Simulation summary

r2SCAN meta-GGA predicts that YCuSi in I4₁md has a states at the Fermi level per eV per atom of its element (Y 4d) of 0.96, a states at the Fermi level per eV per atom of its element (Cu 3d) of 0.14 and a states at the Fermi level per eV per atom of its element (Si 3p) of 0.40.
r2SCAN meta-GGA predicts that Mg₅Ag₆Au in Immm has a states at the Fermi level per eV per atom of its element (Ag 4d) of 0.028 and a states at the Fermi level per eV per atom of its element (Au 5d) of 0.056.
r2SCAN meta-GGA gives Zr₆AgTe₂ in P6̄2m a states at the Fermi level per eV per atom of its element (Zr 4d) of 0.66, a states at the Fermi level per eV per atom of its element (Ag 4d) of 0.18, a states at the Fermi level per eV per atom of its element (Te 5s) of 0.010 and a states at the Fermi level per eV per atom of its element (Te 5p) of 0.047.
r2SCAN meta-GGA gives Cu₈ZnAl₂ in P1̄ a states at the Fermi level per eV per atom of its element (Cu 3d) of 0.088, a states at the Fermi level per eV per atom of its element (Zn 3d) of 0.009 and a states at the Fermi level per eV per atom of its element (Al 3p) of 0.43.
r2SCAN meta-GGA gives YPtCuSn₂ in I4̄m2 a states at the Fermi level per eV per atom of its element (Y 4d) of 0.62, a states at the Fermi level per eV per atom of its element (Pt 5d) of 0.23, a states at the Fermi level per eV per atom of its element (Cu 3d) of 0.11, a states at the Fermi level per eV per atom of its element (Sn 5s) of 0.045 and a states at the Fermi level per eV per atom of its element (Sn 5p) of 0.27.
r2SCAN meta-GGA predicts that CaRuSi₃ in I4mm has a states at the Fermi level per eV per atom of its element (Ca 3d) of 0.26, a states at the Fermi level per eV per atom of its element (Ru 4d) of 0.58 and a states at the Fermi level per eV per atom of its element (Si 3p) of 0.24.
r2SCAN meta-GGA predicts that MgHf4Se8 in C2/m has a states at the Fermi level per eV per atom of its element (Hf 5d) of 0.81 and a states at the Fermi level per eV per atom of its element (Se 4p) of 0.094.
r2SCAN meta-GGA predicts that Hf5Rh4Zn in P4/mmm has a states at the Fermi level per eV per atom of its element (Hf 5d) of 0.70, a states at the Fermi level per eV per atom of its element (Rh 4d) of 0.54 and a states at the Fermi level per eV per atom of its element (Zn 3d) of 0.011.
r2SCAN meta-GGA gives Nb₆Ru₅Pt in C2/m a states at the Fermi level per eV per atom of its element (Nb 4d) of 0.80, a states at the Fermi level per eV per atom of its element (Ru 4d) of 0.52 and a states at the Fermi level per eV per atom of its element (Pt 5d) of 0.23.
r2SCAN meta-GGA predicts that Ta4W3Cr in P4/mmm has a states at the Fermi level per eV per atom of its element (Ta 5d) of 0.46, a states at the Fermi level per eV per atom of its element (W 5d) of 0.66 and a states at the Fermi level per eV per atom of its element (Cr 3d) of 1.06.
r2SCAN meta-GGA predicts that U₂VS₆ in P2₁/c has a states at the Fermi level per eV per atom of its element (U 6d) of 0.051, a states at the Fermi level per eV per atom of its element (U 5f) of 1.25, a states at the Fermi level per eV per atom of its element (V 3d) of 0.96 and a states at the Fermi level per eV per atom of its element (S 3p) of 0.11.
r2SCAN meta-GGA gives Ca₂Zn₂Si₃ in Cmcm a states at the Fermi level per eV per atom of its element (Ca 3d) of 0.25, a states at the Fermi level per eV per atom of its element (Zn 3d) of 0.007 and a states at the Fermi level per eV per atom of its element (Si 3p) of 0.15.